crystal, space group, case, method, remark, result
Fe3Mn, #65, -, DFT (r2SCAN), -, density of states N(E) averaged over approximately E_F ± 0.2 eV 0.646 states/eV per atom; ⟨v_F⟩ 3.713 10⁵ m/s; DOS spin polarization near E_F 34.19 %; maximum atom-resolved spin moment 2.519 Bohr magnetons
Ag2In3, C2/m, -, DFT (PBEsol), "doubtful: the k-mesh, or the interpolation on it, may be too coarse", density of states N(E) averaged over approximately E_F ± 0.2 eV 0.359 states/eV per atom
S2Se2TaW, #156, "(0001) biaxial strain, ε = +3%", DFT (LDA), -, density of states N(E) averaged over approximately E_F ± 0.2 eV 0.442 states/eV per atom
GeMo3NbSi3, #6, -, DFT (PBEsol), -, density of states N(E) averaged over approximately E_F ± 0.2 eV 0.476 states/eV per atom
AlAsV6, #200, -, DFT (PBE), -, density of states N(E) averaged over approximately E_F ± 0.2 eV 1.486 states/eV per atom
Hg2STe, #166, in the Ga2TeS lattice, DFT (LDA), -, density of states N(E) averaged over approximately E_F ± 0.2 eV 0.485 states/eV per atom; ⟨v_F⟩ 7.271 10⁵ m/s
Pt2Se6Zr, #164, "(0001) biaxial strain, ε = +1.2%", vdW-DF, -, density of states N(E) averaged over approximately E_F ± 0.2 eV 0.150 states/eV per atom
rock-salt vanadium monohydride, #225, -, DFT (LDA), -, density of states N(E) averaged over approximately E_F ± 0.2 eV 0.771 states/eV per atom; ⟨v_F⟩ 3.214 10⁵ m/s